gaseous TiF4(AsH3), name: (arsine)tetrafluorotitanium by r2SCAN-D4//ωB97X-D3(BJ) (remark: not checked against measurements) => vertical ionization energy 10.87 eV, adiabatic ionization energy (the cation is in loosely held pieces) 9.48 eV, vertical electron affinity 0.46 eV, adiabatic electron affinity 1.20 eV, anion vertical detachment energy 2.19 eV